DFT results

Compound; Space group; System; Functional; Remark; Result
C2GeTa; No. 186; -; DFT (LDA); doubtful; density of states within about 0.2 eV of the Fermi energy 0.344 states/eV per atom
GeSi5W3; No. 42; +3% biaxial strain parallel to (001); DFT-PBEsol; doubtful: the average over energy may be far from the value at the Fermi level itself, and can even change the other way; density of states within about 0.2 eV of the Fermi energy 0.098 states/eV per atom
CaFe2P2; No. 139; -; DFT (r2SCAN); -; density of states within about 0.2 eV of the Fermi energy 0.360 states/eV per atom
Al3Ga; No. 65; -; WC; -; "density of states within about 0.2 eV of the Fermi energy 0.389 states/eV per atom; Hill shear modulus 22.11 GPa; E_Hill 60.44 GPa; Voigt-Reuss-Hill Poisson ratio ν_VRH 0.367; longitudinal wave velocity of the polycrystalline aggregate 5.253 km/s; v_t (polycrystal) 2.410 km/s"
BiCuNiSn; No. 25; -; DFT-PBEsol; -; density of states within about 0.2 eV of the Fermi energy 0.522 states/eV per atom
MoReS3Se; No. 156; +3% biaxial strain parallel to (0001); DFT-PBE; -; density of states within about 0.2 eV of the Fermi energy 0.586 states/eV per atom
ReSe3TeW; No. 156; external pressure of 6 GPa; r2SCAN+D3(BJ); -; density of states within about 0.2 eV of the Fermi energy 0.508 states/eV per atom
Al4TiW; No. 38; -; DFT-PBEsol; -; density of states within about 0.2 eV of the Fermi energy 0.604 states/eV per atom